- Cd5MgSe4Te2 (space group P3m1): TPSSh calculated E_gap 1.05 eV
- Cd3HgSe4 (space group Pm), -3.6% biaxial strain in the (100) plane, other dimensions held: Stillinger-Weber (force field) strain energy per atom 30.49 meV atom⁻¹, average in-plane stress (σxx + σyy)/2 (tensile > 0) -5.210 GPa
- ordered Hf0.25Zr0.75O2 (space group P1): r2SCAN+rVV10 orientationally averaged effective hole mass (harmonic average) 1.902 m₀
- GdPd2Ga3 (space group P6/mmm), at the lattice parameters of GdPd2Al3: PBEsol magnetic moment per atom 1.18 Bohr magnetons per atom
- Ba2Sc2O5 (space group C2/m): PBEsol volume 16.2 Å3/atom
- ordered YTa0.5Nb0.5Sn (space group P-4m2): HSE06 DOS within ~0.2 eV of EF 0.817 states/eV per atom
- CsSn2Br5 (space group I4/mcm): PBEsol+D3 (remark: doubtful) electron effective mass m* 0.39 m₀
- Ti3NbCu2 (space group P4/mmm), +1.2% equibiaxial strain in (100): r2SCAN calculated E_gap 0.00 eV